HSE06@PBE run on rhodium(III) sulfide [R-3c], at 1.5 GPa finished: calculated band gap = 1.10 eV; vs measured: Rh2S3 (orthorhombic, Pbcn) at ambient pressure: band gap = 0.8 eV (thermal gap)